First-principles data

amorphous InGaZnO4 of low density (4.75 g/cm³), O atom (neighbours In at 2.07 Å (which has 5 O), Zn at 2.13 Å (5 O), In at 2.22 Å (5 O), In at 2.27 Å (5 O)), defect-free, quenched sample 1, 1 eV broadening, energy scale calibrated to ZnO's measured peak | LAK with a full core hole on r²SCAN geometries (remark: not checked against measurements; a learned potential made the glass) | oxygen K-edge photoabsorption cross section at peak 1 of 4: 0.84 Mb | O K-edge XANES peak height (absolute cross section, 2nd of 4 peaks): 0.77 Mb | absolute height of the 3rd of 4 oxygen K-edge absorption peaks: 0.42 Mb | O K-edge XAS peak cross-section (peak 4 of 4): 0.41 Mb